Relaxed structures from a DFT study of Rh on W's site at the ⟨100⟩ edge dislocation in W (Im-3m)

They can include metastable forms and reference structures, such as a clean host or a free molecule. Learned potentials proposed many of the starting structures, and made any amorphous part.

The defect in the dipole's cell (RhW587), relaxed in PBEsol with the first 382 atoms held:
588
Lattice="33.445 0 0 0.0809 31.2054 2.2307 0 0 8.9226" pbc="T T T"
W 15.821 0.064 2.232
W 12.425 0.322 2.232
W 24.232 1.835 2.231
W 20.968 1.888 2.232
W 27.504 1.912 2.231
W 30.802 2.045 2.232
W 17.658 2.068 2.232
W 0.664 2.185 2.232
W 3.999 2.333 2.232
W 14.274 2.309 2.232
W 7.396 2.539 2.232
W 10.779 2.627 2.232
W 22.636 4.068 2.231
W 25.859 4.076 2.231
W 19.402 4.161 2.232
W 29.096 4.163 2.231
W 16.137 4.323 2.232
W 32.348 4.284 2.231
W 2.171 4.414 2.232
W 12.809 4.541 2.233
W 5.481 4.56 2.232
W 8.957 4.834 2.232
W 21.084 6.326 2.231
W 24.266 6.288 2.231
W 27.449 6.329 2.231
W 17.896 6.437 2.232
W 30.641 6.422 2.231
W 0.392 6.541 2.232
W 14.69 6.59 2.232
W 3.595 6.667 2.232
W 11.393 6.681 2.233
W 6.807 6.814 2.232
W 22.718 8.534 2.231
W 25.854 8.534 2.232
W 19.59 8.608 2.232
W 28.993 8.598 2.231
W 16.487 8.743 2.232
W 32.126 8.707 2.232
W 1.792 8.837 2.232
W 13.454 8.913 2.232
W 4.85 8.987 2.232
W 7.802 9.185 2.233
W 10.563 9.183 2.232
W 21.205 10.814 2.231
W 24.3 10.77 2.231
W 27.401 10.803 2.231
W 18.135 10.932 2.232
W 30.495 10.9 2.231
W 0.12 11.032 2.232
W 15.109 11.109 2.232
W 3.159 11.185 2.232
W 12.132 11.34 2.232
W 6.156 11.366 2.233
W 9.147 11.52 2.232
W 22.769 13.034 2.231
W 25.846 13.027 2.231
W 19.71 13.134 2.232
W 28.918 13.105 2.231
W 31.969 13.237 2.232
W 16.683 13.304 2.232
W 13.679 13.516 2.232
W 21.245 15.331 2.231
W 24.306 15.262 2.231
W 27.367 15.314 2.231
W 30.408 15.446 2.232
W 18.22 15.505 2.232
W 15.21 15.702 2.232
W 22.773 17.513 2.232
W 25.827 17.508 2.231
W 28.854 17.647 2.232
W 19.751 17.691 2.232
W 16.747 17.902 2.232
W 24.283 19.686 2.232
W 27.274 19.84 2.231
W 21.297 19.866 2.232
W 18.321 20.097 2.232
W 22.867 22.024 2.232
W 25.628 22.022 2.231
W 19.975 22.294 2.232
W 16.943 22.464 2.232
W 26.622 24.393 2.232
W 22.036 24.525 2.231
W 18.74 24.617 2.232
W 24.471 26.372 2.232
W 27.949 26.646 2.232
W 20.621 26.665 2.232
W 17.293 26.883 2.232
W 22.651 28.58 2.232
W 26.033 28.667 2.232
W 19.156 28.898 2.232
W 29.43 28.874 2.232
W 15.771 29.138 2.232
W 24.314 30.817 2.231
W 21.004 30.885 2.232
W 27.634 30.936 2.232
W 17.608 31.142 2.232
W 30.98 31.095 2.232
W 14.101 0.205 4.463
W 22.601 1.844 4.462
W 25.863 1.861 4.462
W 19.317 1.969 4.462
W 29.15 1.976 4.462
W 32.454 2.115 4.462
W 15.971 2.182 4.463
W 2.324 2.257 4.463
W 5.684 2.424 4.463
W 12.457 2.529 4.462
W 9.075 2.605 4.463
W 21.022 4.102 4.462
W 24.245 4.059 4.462
W 27.475 4.113 4.462
W 17.77 4.238 4.462
W 30.719 4.221 4.462
W 0.532 4.348 4.462
W 14.488 4.428 4.463
W 3.808 4.481 4.462
W 7.179 4.674 4.463
W 10.594 4.912 4.462
W 22.674 6.297 4.462
W 25.855 6.3 4.462
W 19.489 6.374 4.462
W 29.042 6.37 4.462
W 16.29 6.512 4.463
W 32.237 6.48 4.462
W 1.988 6.603 4.462
W 5.187 6.731 4.463
W 13.061 6.655 4.463
W 8.479 6.904 4.462
W 24.284 8.525 4.462
W 21.151 8.563 4.462
W 27.423 8.559 4.462
W 30.56 8.65 4.462
W 18.032 8.67 4.462
W 0.24 8.77 4.463
W 14.951 8.826 4.463
W 3.329 8.908 4.463
W 11.968 9.009 4.462
W 6.335 9.067 4.464
W 9.197 9.36 4.463
W 22.75 10.782 4.462
W 25.85 10.777 4.462
W 28.95 10.845 4.462
W 19.666 10.865 4.462
W 16.614 11.014 4.463
W 32.033 10.962 4.462
W 1.644 11.107 4.463
W 13.614 11.212 4.463
W 4.661 11.273 4.463
W 7.637 11.475 4.463
W 10.658 11.481 4.463
W 24.307 13.019 4.462
W 21.236 13.073 4.462
W 27.384 13.057 4.462
W 18.192 13.211 4.462
W 30.446 13.166 4.462
W 0.043 13.313 4.463
W 15.179 13.408 4.463
W 12.176 13.619 4.463
W 22.773 15.28 4.462
W 25.84 15.273 4.462
W 19.729 15.409 4.462
W 28.889 15.375 4.462
W 16.715 15.603 4.463
W 24.299 17.484 4.462
W 21.254 17.587 4.462
W 27.344 17.567 4.462
W 18.251 17.799 4.463
W 22.772 19.725 4.462
W 25.793 19.731 4.462
W 28.769 19.934 4.463
W 19.815 19.994 4.463
W 16.815 20.193 4.462
W 24.233 21.846 4.462
W 27.095 22.14 4.462
W 21.462 22.197 4.463
W 18.479 22.38 4.463
W 24.951 24.303 4.463
W 28.242 24.476 4.462
W 20.368 24.551 4.462
W 17.139 24.695 4.463
W 22.834 26.295 4.463
W 26.25 26.533 4.463
W 18.942 26.778 4.462
W 24.354 28.601 4.462
W 20.972 28.678 4.463
W 27.746 28.783 4.462
W 17.459 29.025 4.463
W 22.663 30.819 4.462
W 25.969 30.86 4.463
W 19.329 31.001 4.462
W 29.31 31.017 4.463
W 15.821 0.064 6.694
W 12.425 0.322 6.694
W 24.232 1.835 6.693
W 20.968 1.888 6.693
W 27.504 1.912 6.693
W 30.802 2.045 6.693
W 17.658 2.068 6.693
W 0.664 2.185 6.693
W 3.999 2.333 6.693
W 14.274 2.309 6.694
W 7.396 2.539 6.694
W 10.779 2.627 6.694
W 22.636 4.068 6.693
W 25.859 4.076 6.693
W 19.402 4.161 6.693
W 29.096 4.163 6.693
W 16.137 4.323 6.693
W 32.348 4.284 6.693
W 2.171 4.414 6.693
W 12.809 4.541 6.694
W 5.481 4.56 6.694
W 8.957 4.834 6.694
W 21.084 6.326 6.693
W 24.266 6.288 6.693
W 27.449 6.329 6.693
W 17.896 6.437 6.693
W 30.641 6.422 6.693
W 0.392 6.541 6.693
W 14.69 6.59 6.693
W 3.595 6.667 6.693
W 11.393 6.681 6.694
W 6.807 6.814 6.693
W 22.718 8.534 6.693
W 25.854 8.534 6.693
W 19.59 8.608 6.693
W 28.993 8.598 6.693
W 16.487 8.743 6.693
W 32.126 8.707 6.693
W 1.792 8.837 6.693
W 13.454 8.913 6.693
W 4.85 8.987 6.694
W 7.802 9.185 6.694
W 10.563 9.183 6.694
W 21.205 10.814 6.693
W 24.3 10.77 6.692
W 27.401 10.803 6.693
W 18.135 10.932 6.693
W 30.495 10.9 6.693
W 0.12 11.032 6.693
W 15.109 11.109 6.693
W 3.159 11.185 6.693
W 12.132 11.34 6.693
W 6.156 11.366 6.694
W 9.147 11.52 6.694
W 22.769 13.034 6.693
W 25.846 13.027 6.693
W 19.71 13.134 6.693
W 28.918 13.105 6.693
W 31.969 13.237 6.693
W 16.683 13.304 6.693
W 13.679 13.516 6.694
W 21.245 15.331 6.693
W 24.306 15.262 6.693
W 27.367 15.314 6.692
W 30.408 15.446 6.693
W 18.22 15.505 6.693
W 15.21 15.702 6.693
W 22.773 17.513 6.693
W 25.827 17.508 6.693
W 28.854 17.647 6.693
W 19.751 17.691 6.693
W 16.747 17.902 6.693
W 24.283 19.686 6.693
W 27.274 19.84 6.693
W 21.297 19.866 6.693
W 18.321 20.097 6.693
W 22.867 22.024 6.693
W 25.628 22.022 6.692
W 19.975 22.294 6.693
W 16.943 22.464 6.693
W 26.622 24.393 6.693
W 22.036 24.525 6.692
W 18.74 24.617 6.693
W 24.471 26.372 6.693
W 27.949 26.646 6.693
W 20.621 26.665 6.693
W 17.293 26.883 6.693
W 22.651 28.58 6.693
W 26.033 28.667 6.693
W 19.156 28.898 6.693
W 29.43 28.874 6.694
W 15.771 29.138 6.694
W 24.314 30.817 6.693
W 21.004 30.885 6.693
W 27.634 30.936 6.693
W 17.608 31.142 6.693
W 30.98 31.095 6.693
W 14.101 0.205 8.925
W 22.601 1.844 8.924
W 25.863 1.861 8.924
W 19.317 1.969 8.924
W 29.15 1.976 8.924
W 32.454 2.115 8.924
W 15.971 2.182 8.924
W 2.324 2.257 8.924
W 5.684 2.424 8.925
W 12.457 2.529 8.924
W 9.075 2.605 8.925
W 21.022 4.102 8.924
W 24.245 4.059 8.924
W 27.475 4.113 8.924
W 17.77 4.238 8.924
W 30.719 4.221 8.924
W 0.532 4.348 8.924
W 14.488 4.428 8.925
W 3.808 4.481 8.924
W 7.179 4.674 8.924
W 10.594 4.912 8.924
W 22.674 6.297 8.924
W 25.855 6.3 8.924
W 19.489 6.374 8.924
W 29.042 6.37 8.923
W 16.29 6.512 8.924
W 32.237 6.48 8.924
W 1.988 6.603 8.924
W 5.187 6.731 8.925
W 13.061 6.655 8.925
W 8.479 6.904 8.924
W 24.284 8.525 8.924
W 21.151 8.563 8.924
W 27.423 8.559 8.924
W 30.56 8.65 8.924
W 18.032 8.67 8.924
W 0.24 8.77 8.924
W 14.951 8.826 8.924
W 3.329 8.908 8.924
W 11.968 9.009 8.924
W 6.335 9.067 8.925
W 9.196 9.36 8.925
W 22.75 10.782 8.924
W 25.85 10.777 8.924
W 28.95 10.845 8.924
W 19.666 10.865 8.924
W 16.614 11.014 8.925
W 32.033 10.962 8.924
W 1.644 11.107 8.925
W 13.614 11.212 8.924
W 4.661 11.273 8.925
W 7.637 11.475 8.925
W 10.658 11.481 8.925
W 24.307 13.019 8.924
W 21.236 13.073 8.924
W 27.384 13.057 8.924
W 18.192 13.211 8.924
W 30.446 13.166 8.924
W 0.043 13.313 8.925
W 15.179 13.408 8.924
W 12.176 13.619 8.925
W 22.773 15.28 8.924
W 25.84 15.273 8.924
W 19.729 15.409 8.924
W 28.889 15.375 8.924
W 16.715 15.603 8.924
W 24.299 17.484 8.923
W 21.254 17.587 8.923
W 27.344 17.567 8.923
W 18.251 17.799 8.923
W 22.772 19.725 8.923
W 25.793 19.731 8.923
W 28.769 19.934 8.923
W 19.815 19.994 8.923
W 16.815 20.193 8.923
W 24.233 21.846 8.923
W 27.095 22.14 8.923
W 21.462 22.197 8.924
W 18.479 22.38 8.923
W 24.951 24.303 8.924
W 28.242 24.476 8.923
W 20.368 24.551 8.923
W 17.139 24.695 8.923
W 22.834 26.295 8.924
W 26.25 26.533 8.923
W 18.942 26.778 8.923
W 24.354 28.601 8.923
W 20.972 28.678 8.924
W 27.746 28.783 8.923
W 17.459 29.025 8.923
W 22.663 30.819 8.923
W 25.969 30.86 8.923
W 19.329 31.001 8.923
W 29.31 31.017 8.923
W 2.449 0.113 2.232
W 5.795 0.27 2.232
W 9.116 0.39 2.232
W 1.558 13.393 2.232
W 4.577 13.56 2.233
W 7.603 13.699 2.233
W 10.656 13.695 2.232
W 33.437 15.603 2.232
W 3.021 15.76 2.232
W 6.062 15.895 2.231
W 9.124 15.944 2.232
W 12.185 15.875 2.232
W 31.873 17.815 2.231
W 1.462 17.972 2.231
W 4.514 18.103 2.233
W 13.718 18.074 2.232
W 7.582 18.18 2.232
W 10.659 18.175 2.231
W 30.271 20.022 2.231
W 33.312 20.175 2.233
W 2.939 20.308 2.234
W 15.294 20.275 2.231
W 9.124 20.439 2.235
W 12.223 20.393 2.233
W 28.58 22.219 2.233
W 31.639 22.369 2.231
W 1.305 22.499 2.233
W 4.425 22.61 2.21
W 13.838 22.599 2.231
W 7.585 22.674 2.21
W 10.709 22.673 2.233
W 29.834 24.54 2.231
W 33.039 24.665 2.233
W 2.791 24.782 2.235
W 15.533 24.769 2.231
W 9.161 24.917 2.235
W 12.344 24.88 2.233
W 31.259 26.792 2.232
W 1.083 26.921 2.231
W 4.335 27.044 2.231
W 14.026 27.045 2.232
W 7.569 27.13 2.231
W 10.792 27.137 2.231
W 32.764 29.022 2.232
W 2.628 29.161 2.232
W 5.925 29.291 2.23
W 12.462 29.319 2.232
W 9.197 29.372 2.232
W 6.029 20.43 2.254
W 5.98 24.851 2.259
W 0.783 0.035 4.463
W 4.12 0.188 4.462
W 7.46 0.345 4.462
W 10.765 0.387 4.463
W 3.068 13.474 4.463
W 6.086 13.64 4.463
W 9.131 13.722 4.463
W 31.923 15.525 4.463
W 1.507 15.684 4.463
W 4.542 15.833 4.463
W 13.699 15.799 4.463
W 7.589 15.935 4.463
W 10.656 15.928 4.463
W 30.362 17.733 4.463
W 33.386 17.894 4.462
W 2.98 18.033 4.463
W 15.238 17.996 4.462
W 12.194 18.134 4.463
W 6.045 18.152 4.463
W 9.125 18.182 4.463
W 31.787 20.102 4.462
W 1.401 20.245 4.463
W 4.473 20.346 4.463
W 13.762 20.343 4.462
W 7.587 20.412 4.463
W 10.675 20.426 4.463
W 30.104 22.298 4.462
W 33.204 22.437 4.463
W 15.395 22.537 4.463
W 2.91 22.558 4.463
W 12.265 22.643 4.463
Rh 6.01 22.661 4.463
W 9.104 22.679 4.463
W 31.442 24.602 4.463
W 1.195 24.725 4.463
W 13.939 24.832 4.462
W 4.371 24.858 4.464
W 7.588 24.927 4.463
W 10.752 24.909 4.463
W 29.621 26.726 4.462
W 32.897 26.858 4.463
W 2.706 26.99 4.463
W 15.659 26.968 4.463
W 5.954 27.089 4.463
W 12.408 27.104 4.463
W 9.189 27.155 4.463
W 31.106 28.949 4.462
W 0.976 29.09 4.463
W 4.281 29.23 4.463
W 14.111 29.237 4.463
W 7.564 29.344 4.463
W 10.828 29.362 4.463
W 32.648 31.17 4.462
W 2.45 0.111 6.693
W 5.795 0.269 6.694
W 9.114 0.389 6.694
W 1.558 13.393 6.694
W 4.577 13.56 6.693
W 7.603 13.699 6.694
W 10.656 13.695 6.694
W 33.437 15.603 6.694
W 3.021 15.76 6.694
W 6.063 15.895 6.695
W 9.124 15.944 6.694
W 12.185 15.875 6.694
W 31.873 17.815 6.693
W 1.462 17.972 6.694
W 4.514 18.103 6.694
W 13.719 18.073 6.693
W 7.581 18.18 6.694
W 10.659 18.175 6.695
W 30.272 20.022 6.693
W 33.312 20.175 6.692
W 2.94 20.308 6.691
W 15.294 20.275 6.693
W 6.029 20.429 6.672
W 9.125 20.438 6.691
W 12.223 20.393 6.692
W 28.58 22.219 6.692
W 31.639 22.369 6.694
W 1.306 22.499 6.692
W 4.426 22.609 6.716
W 13.838 22.599 6.694
W 7.586 22.674 6.716
W 10.709 22.673 6.692
W 29.834 24.54 6.694
W 33.038 24.665 6.693
W 2.792 24.782 6.691
W 15.533 24.769 6.694
W 5.98 24.851 6.667
W 9.161 24.917 6.691
W 12.344 24.88 6.693
W 31.259 26.792 6.693
W 1.083 26.921 6.695
W 4.335 27.044 6.695
W 14.026 27.045 6.693
W 7.569 27.13 6.695
W 10.792 27.137 6.695
W 32.764 29.022 6.693
W 2.628 29.161 6.694
W 5.925 29.291 6.696
W 12.462 29.319 6.693
W 9.197 29.372 6.695
W 0.783 0.035 8.924
W 4.12 0.189 8.925
W 7.459 0.344 8.925
W 10.765 0.387 8.924
W 3.068 13.475 8.924
W 6.086 13.64 8.925
W 9.13 13.723 8.925
W 31.923 15.523 8.924
W 1.507 15.684 8.924
W 4.541 15.833 8.924
W 13.7 15.798 8.924
W 7.589 15.935 8.924
W 10.656 15.928 8.924
W 30.362 17.732 8.924
W 33.387 17.894 8.924
W 2.985 18.041 8.924
W 15.238 17.996 8.924
W 12.194 18.133 8.924
W 6.046 18.165 8.924
W 9.122 18.189 8.924
W 31.787 20.1 8.924
W 1.399 20.244 8.924
W 13.761 20.342 8.924
W 4.482 20.361 8.924
W 7.577 20.428 8.924
W 10.677 20.425 8.924
W 30.101 22.299 8.924
W 33.189 22.437 8.924
W 15.397 22.537 8.924
W 2.862 22.557 8.924
W 6.006 22.648 8.924
W 12.28 22.643 8.924
W 9.152 22.681 8.924
W 31.443 24.603 8.924
W 1.195 24.726 8.924
W 4.389 24.839 8.924
W 13.938 24.834 8.924
W 7.571 24.907 8.924
W 10.753 24.91 8.924
W 29.621 26.726 8.924
W 32.897 26.859 8.924
W 2.712 26.984 8.924
W 15.66 26.969 8.924
W 5.955 27.077 8.924
W 9.183 27.146 8.924
W 12.408 27.105 8.924
W 31.105 28.95 8.924
W 0.976 29.09 8.924
W 4.28 29.231 8.924
W 14.112 29.238 8.924
W 7.566 29.345 8.924
W 10.828 29.362 8.924
W 32.647 31.17 8.924

The defect in the perfect supercell (RhW251), relaxed in PBEsol with the first 46 atoms held:
252
Lattice="22.0824 0 0 11.0412 20.0759 0 0 0 8.9226" pbc="T T T"
W 11.041 2.231 0
W 11.041 6.692 0
W 9.464 8.923 0
W 12.619 8.923 0
W 17.35 11.153 0
W 20.505 11.153 0
W 23.66 11.153 0
W 26.814 11.153 0
W 22.082 13.384 0
W 22.082 17.845 0
W 11.041 0 2.231
W 11.041 4.461 2.231
W 9.464 6.692 2.231
W 12.619 6.692 2.231
W 7.887 8.923 2.231
W 11.041 8.923 2.231
W 14.196 8.923 2.231
W 18.928 11.153 2.231
W 22.082 11.153 2.231
W 25.237 11.153 2.231
W 20.505 13.384 2.231
W 23.66 13.384 2.231
W 22.082 15.615 2.231
W 11.041 2.231 4.461
W 11.041 6.692 4.461
W 9.464 8.923 4.461
W 12.619 8.923 4.461
W 17.35 11.153 4.461
W 20.505 11.153 4.461
W 23.66 11.153 4.461
W 26.814 11.153 4.461
W 22.082 13.384 4.461
W 22.082 17.845 4.461
W 11.041 0 6.692
W 11.041 4.461 6.692
W 9.464 6.692 6.692
W 12.619 6.692 6.692
W 7.887 8.923 6.692
W 11.041 8.923 6.692
W 14.196 8.923 6.692
W 18.928 11.153 6.692
W 22.082 11.153 6.692
W 25.237 11.153 6.692
W 20.505 13.384 6.692
W 23.66 13.384 6.692
W 22.082 15.615 6.692
W 12.62 0 0.001
W 15.785 0 0.001
W 18.966 -0.001 0.001
W 4.73 2.23 0
W 7.886 2.229 0
W 14.197 2.229 0
W 1.589 2.251 0.001
W 6.31 4.462 0
W 9.464 4.461 0
W 12.619 4.461 0
W 15.773 4.461 0
W 18.924 4.467 0
W 22.082 4.456 0
W 4.731 6.69 0
W 7.886 6.691 0
W 14.197 6.691 0
W 17.351 6.69 0
W 20.506 6.689 0
W 23.657 6.689 0
W 6.309 8.922 -0.001
W 15.774 8.923 0
W 18.928 8.923 0
W 22.082 8.923 0
W 25.237 8.923 0
W 7.886 11.153 0
W 11.041 11.153 0
W 14.196 11.153 0
W 9.466 13.387 0
W 12.617 13.387 0
W 15.773 13.386 0
W 18.927 13.385 0
W 25.238 13.385 0
W 28.393 13.386 0
W 14.199 15.609 -0.001
W 17.351 15.615 -0.001
W 20.505 15.615 0
W 23.66 15.615 0
W 26.814 15.614 0
W 29.966 15.609 0
W 12.63 17.829 0.001
W 15.77 17.847 0
W 18.927 17.847 0
W 25.237 17.847 -0.001
W 1.592 -0.001 2.25
W 4.731 0 2.229
W 7.885 0 2.231
W 14.197 0 2.231
W 17.351 0 2.23
W 3.152 2.229 2.228
W 6.309 2.23 2.229
W 9.463 2.23 2.231
W 12.619 2.231 2.231
W 15.774 2.23 2.231
W 18.932 2.229 2.228
W 22.083 2.203 2.206
W 4.73 4.46 2.231
W 7.886 4.461 2.231
W 14.197 4.461 2.23
W 17.352 4.459 2.231
W 20.506 4.458 2.231
W 23.658 4.46 2.231
W 6.31 6.693 2.231
W 15.773 6.693 2.231
W 18.928 6.692 2.231
W 22.082 6.689 2.232
W 25.237 6.692 2.231
W 17.352 8.92 2.231
W 20.506 8.921 2.23
W 23.659 8.921 2.23
W 26.813 8.921 2.231
W 6.31 11.155 2.23
W 9.465 11.155 2.23
W 12.618 11.155 2.23
W 15.772 11.155 2.231
W 7.887 13.384 2.231
W 11.041 13.387 2.232
W 14.196 13.384 2.231
W 17.351 13.383 2.231
W 26.814 13.383 2.231
W 9.466 15.616 2.231
W 12.617 15.619 2.231
W 15.772 15.617 2.231
W 18.927 15.615 2.231
W 25.238 15.615 2.23
W 28.393 15.617 2.232
W 14.193 17.847 2.228
W 17.35 17.845 2.229
W 20.504 17.846 2.23
W 23.66 17.845 2.231
W 26.815 17.846 2.23
W 29.973 17.847 2.228
W 11.04 17.874 2.205
W 20.494 0.002 2.253
W 0 0 4.461
W 3.162 0 4.462
W 6.31 0 4.46
W 9.463 0 4.461
W 12.619 0 4.461
W 15.772 0 4.462
W 18.921 0 4.46
W 1.576 2.231 4.461
W 4.729 2.23 4.46
W 7.885 2.231 4.462
W 14.197 2.231 4.461
W 17.353 2.231 4.462
W 20.507 2.231 4.462
W 22.082 4.446 4.462
W 3.153 4.46 4.461
W 6.31 4.462 4.461
W 9.464 4.462 4.461
W 12.619 4.462 4.462
W 15.772 4.462 4.462
W 18.929 4.46 4.461
W 4.731 6.69 4.461
W 7.886 6.692 4.462
W 14.196 6.692 4.461
W 17.351 6.69 4.461
W 20.506 6.69 4.461
W 23.659 6.69 4.461
W 6.308 8.922 4.461
W 15.774 8.923 4.462
W 18.928 8.922 4.461
W 22.082 8.922 4.461
W 25.236 8.921 4.461
W 7.887 11.154 4.461
W 11.041 11.154 4.461
W 14.195 11.154 4.461
W 9.465 13.386 4.461
W 12.618 13.386 4.461
W 15.772 13.386 4.461
W 18.927 13.384 4.462
W 25.237 13.384 4.461
W 28.392 13.386 4.461
W 11.042 15.63 4.461
W 14.195 15.616 4.461
W 17.351 15.614 4.461
W 20.505 15.614 4.461
W 23.659 15.614 4.462
W 26.813 15.614 4.462
W 29.97 15.616 4.461
W 12.616 17.845 4.46
W 15.771 17.846 4.46
W 18.926 17.846 4.461
W 25.239 17.845 4.461
W 28.394 17.846 4.462
W 31.548 17.845 4.461
W 1.59 -0.001 6.669
W 4.731 0 6.692
W 7.886 0 6.691
W 14.197 0 6.692
W 17.352 0 6.693
W 20.491 0.001 6.672
W 3.151 2.229 6.694
W 6.308 2.23 6.692
W 9.463 2.231 6.691
W 12.619 2.23 6.692
W 15.774 2.231 6.693
W 18.93 2.229 6.694
W 22.084 2.203 6.717
W 4.731 4.459 6.691
W 7.886 4.461 6.692
W 14.197 4.461 6.692
W 17.352 4.459 6.692
W 20.507 4.457 6.691
W 23.658 4.46 6.691
W 6.31 6.692 6.692
W 15.773 6.693 6.692
W 18.928 6.692 6.691
W 22.082 6.689 6.691
W 25.237 6.692 6.691
W 17.351 8.921 6.692
W 20.505 8.921 6.692
W 23.659 8.921 6.692
W 26.813 8.921 6.692
W 6.31 11.154 6.691
W 9.465 11.155 6.692
W 12.618 11.155 6.692
W 15.772 11.156 6.692
W 7.886 13.384 6.692
W 11.041 13.387 6.69
W 14.196 13.384 6.691
W 17.351 13.383 6.692
W 26.814 13.383 6.692
W 9.466 15.617 6.691
W 12.617 15.618 6.691
W 15.772 15.617 6.691
W 18.926 15.615 6.692
W 25.238 15.615 6.692
W 28.393 15.617 6.691
W 14.192 17.847 6.693
W 17.349 17.846 6.692
W 20.504 17.845 6.691
W 23.66 17.846 6.692
W 26.815 17.846 6.693
W 29.972 17.847 6.694
W 11.041 17.873 6.715
Rh 0 0 8.921
W 3.117 0.002 8.921
W 6.297 0 8.922
W 9.463 0 8.921
W 17.354 2.229 8.922
W 20.494 2.247 8.921
W 3.158 4.467 8.922
W 11.041 15.62 8.922
W 28.393 17.846 8.922
W 31.534 17.825 8.921
